Calculated properties

Q: What does scalar-relativistic r²SCAN give for the Cd–Sb pair (neutral atoms, isolated) (lowest of the calculated electronic states)?
A: The energy of the next electron configuration found above the lowest (0.8 Å apart) is 0.17 eV, the energy of the next electron configuration found above the lowest (0.9 Å apart) is 0.95 eV, the energy of the next electron configuration found above the lowest (1.2 Å apart) is 0.32 eV, the energy of the next electron configuration found above the lowest (1.3 Å apart) is 0.39 eV, the energy of the next electron configuration found above the lowest (1.4 Å apart) is 0.88 eV and the energy of the next electron configuration found above the lowest (2 Å apart) is 0.87 eV.

Task: estimate the scalar-relativistic r²SCAN result for the Li–Mo pair (neutral atoms, isolated) (lowest of the calculated electronic states).
Answer: energy of the next electron configuration found above the lowest (0.1 Å apart) 0.54 eV, energy of the next electron configuration found above the lowest (0.125 Å apart) 0.62 eV, energy of the next electron configuration found above the lowest (0.15 Å apart) 0.59 eV, energy of the next electron configuration found above the lowest (0.2 Å apart) 0.56 eV, energy of the next electron configuration found above the lowest (0.25 Å apart) 0.82 eV and energy of the next electron configuration found above the lowest (0.45 Å apart) 0.55 eV

Task: estimate the scalar-relativistic r²SCAN result for an isolated pair of neutral Li and Sb atoms (lowest electronic state found).
Answer: energy of the next electron configuration found above the lowest (1.3 Å apart) 0.96 eV, energy of the next electron configuration found above the lowest (1.4 Å apart) 0.50 eV, energy of the next electron configuration found above the lowest (1.5 Å apart) 0.01 eV, energy of the next electron configuration found above the lowest (1.6 Å apart) 0.45 eV, energy of the next electron configuration found above the lowest (1.8 Å apart) 0.34 eV and energy of the next electron configuration found above the lowest (2 Å apart) 0.12 eV

Task: estimate the scalar-relativistic r²SCAN result for an isolated pair of neutral Cu and Lu atoms (lowest electronic state found).
Answer: energy of the next electron configuration found above the lowest (1.6 Å apart) 0.13 eV, energy of the next electron configuration found above the lowest (1.8 Å apart) 0.03 eV, energy of the next electron configuration found above the lowest (2 Å apart) 0.27 eV and energy of the next electron configuration found above the lowest (2.2 Å apart) 0.53 eV

Q: What does scalar-relativistic r²SCAN give for the V–I pair (neutral atoms, isolated) (lowest of the calculated electronic states)?
A: The energy of the next electron configuration found above the lowest (2.2 Å apart) is 0.01 eV.

Q: What does scalar-relativistic r²SCAN give for the B–Hg pair (neutral atoms, isolated) (lowest of the calculated electronic states)?
A: The energy of the next electron configuration found above the lowest (1.5 Å apart) is 0.52 eV, the energy of the next electron configuration found above the lowest (1.6 Å apart) is 0.59 eV, the energy of the next electron configuration found above the lowest (1.8 Å apart) is 0.84 eV and the energy of the next electron configuration found above the lowest (2.2 Å apart) is 0.79 eV.

Task: estimate the scalar-relativistic r²SCAN result for the Li–Y pair (neutral atoms, isolated) (lowest of the calculated electronic states).
Answer: energy of the next electron configuration found above the lowest (1.4 Å apart) 0.74 eV, energy of the next electron configuration found above the lowest (1.5 Å apart) 0.69 eV, energy of the next electron configuration found above the lowest (1.6 Å apart) 0.67 eV, energy of the next electron configuration found above the lowest (1.8 Å apart) 0.67 eV, energy of the next electron configuration found above the lowest (2 Å apart) 0.75 eV and energy of the next electron configuration found above the lowest (2.2 Å apart) 0.65 eV

Q: What does scalar-relativistic r²SCAN give for an isolated pair of neutral Y and Cs atoms (lowest electronic state found)?
A: The energy of the next electron configuration found above the lowest (2 Å apart) is 0.15 eV, the energy of the next electron configuration found above the lowest (2.2 Å apart) is 0.36 eV, the energy of the next electron configuration found above the lowest (2.4 Å apart) is 0.44 eV, the energy of the next electron configuration found above the lowest (2.6 Å apart) is 0.57 eV, the energy of the next electron configuration found above the lowest (2.8 Å apart) is 0.54 eV and the energy of the next electron configuration found above the lowest (3 Å apart) is 0.48 eV.

Q: What does scalar-relativistic r²SCAN give for the Be–Sr pair (neutral atoms, isolated) (lowest of the calculated electronic states)?
A: The energy of the next electron configuration found above the lowest (1.6 Å apart) is 0.57 eV, the energy of the next electron configuration found above the lowest (1.8 Å apart) is 0.57 eV, the energy of the next electron configuration found above the lowest (2 Å apart) is 0.59 eV, the energy of the next electron configuration found above the lowest (2.2 Å apart) is 0.03 eV, the energy of the next electron configuration found above the lowest (2.4 Å apart) is 0.41 eV and the energy of the next electron configuration found above the lowest (2.6 Å apart) is 0.27 eV.

Task: estimate the scalar-relativistic r²SCAN result for the Pd–Ta pair (neutral atoms, isolated) (lowest of the calculated electronic states).
Answer: energy of the next electron configuration found above the lowest (0.9 Å apart) 0.65 eV, energy of the next electron configuration found above the lowest (1 Å apart) 0.48 eV, energy of the next electron configuration found above the lowest (1.1 Å apart) 0.17 eV, energy of the next electron configuration found above the lowest (1.2 Å apart) 0.03 eV, energy of the next electron configuration found above the lowest (1.3 Å apart) 0.28 eV and energy of the next electron configuration found above the lowest (1.4 Å apart) 0.55 eV

Task: estimate the scalar-relativistic r²SCAN result for the Al–Hg pair (neutral atoms, isolated) (lowest of the calculated electronic states).
Answer: energy of the next electron configuration found above the lowest (2.4 Å apart) 0.74 eV and energy of the next electron configuration found above the lowest (2.6 Å apart) 0.53 eV

Task: estimate the scalar-relativistic r²SCAN result for the Cl–Tc pair (neutral atoms, isolated) (lowest of the calculated electronic states).
Answer: energy of the next electron configuration found above the lowest (0.7 Å apart) 0.51 eV, energy of the next electron configuration found above the lowest (0.8 Å apart) 0.23 eV, energy of the next electron configuration found above the lowest (1.1 Å apart) 0.01 eV, energy of the next electron configuration found above the lowest (1.2 Å apart) 0.10 eV, energy of the next electron configuration found above the lowest (1.3 Å apart) 0.01 eV and energy of the next electron configuration found above the lowest (1.4 Å apart) 0.01 eV

Task: estimate the scalar-relativistic r²SCAN result for the In–Ta pair (neutral atoms, isolated) (lowest of the calculated electronic states).
Answer: energy of the next electron configuration found above the lowest (0.4 Å apart) 0.77 eV, energy of the next electron configuration found above the lowest (0.45 Å apart) 0.13 eV, energy of the next electron configuration found above the lowest (0.5 Å apart) 0.28 eV, energy of the next electron configuration found above the lowest (0.6 Å apart) 0.08 eV, energy of the next electron configuration found above the lowest (0.7 Å apart) 0.77 eV and energy of the next electron configuration found above the lowest (0.8 Å apart) 0.37 eV

Task: estimate the scalar-relativistic r²SCAN result for the Mn–Pt pair (neutral atoms, isolated) (lowest of the calculated electronic states).
Answer: energy of the next electron configuration found above the lowest (1.3 Å apart) 0.20 eV, energy of the next electron configuration found above the lowest (1.4 Å apart) 0.01 eV and energy of the next electron configuration found above the lowest (1.5 Å apart) 0.63 eV

Task: estimate the scalar-relativistic r²SCAN result for the Kr–Sb pair (neutral atoms, isolated) (lowest of the calculated electronic states).
Answer: energy of the next electron configuration found above the lowest (0.7 Å apart) 0.10 eV, energy of the next electron configuration found above the lowest (0.8 Å apart) 0.80 eV, energy of the next electron configuration found above the lowest (2.4 Å apart) 0.49 eV, energy of the next electron configuration found above the lowest (2.6 Å apart) 0.16 eV and energy of the next electron configuration found above the lowest (2.8 Å apart) 0.65 eV

Q: What does scalar-relativistic r²SCAN give for the C–Ag pair (neutral atoms, isolated) (lowest of the calculated electronic states)?
A: The energy of the next electron configuration found above the lowest (1 Å apart) is 0.01 eV, the energy of the next electron configuration found above the lowest (1.1 Å apart) is 0.13 eV, the energy of the next electron configuration found above the lowest (1.2 Å apart) is 0.21 eV, the energy of the next electron configuration found above the lowest (1.3 Å apart) is 0.25 eV, the energy of the next electron configuration found above the lowest (1.4 Å apart) is 0.25 eV and the energy of the next electron configuration found above the lowest (1.5 Å apart) is 0.25 eV.